DFT results

anatase TiO2 [I41/amd], In on Ti's site by r2SCAN (remark: the spin is unsure) -> unpaired-electron count n_unp at a net charge of +1 0.0, unpaired-electron count n_unp at a net charge of 0 1, unpaired-electron count n_unp at a net charge of -1 0.0
diamond (carbon), S at a substitutional site by r2SCAN -> unpaired-electron count n_unp at a net charge of +2 0.0, unpaired-electron count n_unp at a net charge of +1 1, unpaired-electron count n_unp at a net charge of 0 0.0, unpaired-electron count n_unp at a net charge of -1 1, S local moment for q = +1 (PAW sphere) 0.17 μ_B, S local moment for q = -1 (PAW sphere) 0.17 μ_B
triclinic Ge4Se3S [P-1], substitutional Cu on the Ge site, ordered alloy, 2i site coordinated by 1 S and 2 Se, mean distance 2.53 Å by r2SCAN+rVV10 -> unpaired-electron count n_unp at a net charge of 0 1, unpaired-electron count n_unp at a net charge of -1 0.0, unpaired-electron count n_unp at a net charge of -3 0.0, Cu local moment for q = 0 (PAW sphere) 0.13 μ_B
2H-MoSe2 [P63/mmc], Si on Se's site by r2SCAN+rVV10 -> unpaired-electron count n_unp at a net charge of 0 0.0, unpaired-electron count n_unp at a net charge of -1 1, Si local moment for q = -1 (PAW sphere) 0.21 μ_B
baddeleyite-type hafnium oxide, interstitial W atom by r2SCAN (remark: the spin is unsure; a lower state may be missing) -> unpaired-electron count n_unp at a net charge of +6 0.0, unpaired-electron count n_unp at a net charge of +5 1, unpaired-electron count n_unp at a net charge of +3 1, unpaired-electron count n_unp at a net charge of +2 0.0, unpaired-electron count n_unp at a net charge of +1 1, unpaired-electron count n_unp at a net charge of 0 0.0
cubic boron nitride [F-43m], substitutional Sb on the B site by r2SCAN -> unpaired-electron count n_unp at a net charge of +2 0.0, unpaired-electron count n_unp at a net charge of +1 1, unpaired-electron count n_unp at a net charge of 0 0.0, Sb local moment for q = +1 (PAW sphere) 0.20 μ_B
cuprite cuprous oxide, interstitial Zn atom by r2SCAN (remark: the spin is unsure; a lower state may be missing) -> unpaired-electron count n_unp at a net charge of +1 1, unpaired-electron count n_unp at a net charge of 0 0.0, Zn local moment for q = +1 (PAW sphere) 0.12 μ_B
3C-silicon carbide [F-43m], interstitial K atom by r2SCAN (remark: the spin is unsure; a lower state may be missing) -> unpaired-electron count n_unp at a net charge of +1 2, unpaired-electron count n_unp at a net charge of 0 1, K local moment for q = +1 (PAW sphere) 0.21 μ_B, K local moment for q = 0 (PAW sphere) 0.19 μ_B